DFT results

HISS run on an O vacancy with added H near the interface of amorphous Al2O3 on bixbyite In2O3(001), 4.7 Å into the bixbyite In2O3 from interface 1 (remark: one site in one model; not checked against measurements) finished: Eb(H) at constant q = +1 (vs. free H atom, Eb > 0 means bound) = 3.08 eV, binding energy relative to an isolated H atom with the Fermi level at the conduction band minimum of bixbyite In2O3 (positive = bound) = 2.92 eV
HSE06+D3(BJ) run on O dangling bond (back-bonded to two Al atoms) with added H near the amorphous Al2O3/monolayer WSe2 interface, at a depth of 1.5 Å in amorphous Al2O3 from interface 1 (remark: one site in one model; a lower structure may be missing; not checked against measurements) finished: binding energy (positive if bound) relative to a free H atom (Fermi level at the VBM of monolayer WSe2) = 3.71 eV, binding energy (positive if bound) relative to a free H atom (Fermi level at mid-gap of monolayer WSe2) = 2.83 eV, binding energy (positive if bound) relative to a free H atom (Fermi level at the CBM of monolayer WSe2) = 1.96 eV
hybrid DFT (HSE06) run on H-decorated In vacancy near the interface of amorphous Al2O3 on amorphous In3GaZn2O8, at a depth of 2.3 Å in amorphous In3GaZn2O8 from interface 1 (remark: one site in one model; includes a wider rearrangement of the stack; the defect moves or rebonds away from this site; not checked against measurements) finished: Eb(H) at constant q = +2 (vs. free H atom, Eb > 0 means bound) = 4.55 eV, Eb(H) at constant q = -2 (vs. free H atom, Eb > 0 means bound) = 5.10 eV, energy required to remove the H atom to a free atom, with the Fermi level at the CBM of amorphous In3GaZn2O8 = 4.69 eV
hybrid DFT (HSE06) run on an O vacancy with added H near the interface of amorphous SiO2 on amorphous InGaZnO4 (model 2), 2.3 Å into the amorphous InGaZnO4 from interface 1 (remark: one site in one model; not checked against measurements) finished: Eb(H) at constant q = +1 (vs. free H atom, Eb > 0 means bound) = 3.21 eV